First-principles data

ωB97X-D3(BJ) run on bimolecular gas-phase insertion step GeH2 + HfF4 → Hf(GeH2F)F3 (remark: the bond is only partly broken in the product) finished: net atomic charge of Hf in the product from Hirshfeld population analysis = 0.85 e, net atomic charge of Ge in the product from Hirshfeld population analysis = 0.25 e